## GaAl3As2Sb2 (R3m), neutral Al vacancy (site 3 of 3), 32-atom cell
LAK results
theoretical electronic gap between occupied and empty levels: 0.000 eV

## MgCd3Ga5 (Fmm2)
DFT (r2SCAN) results
volume: 19.5 A^3/atom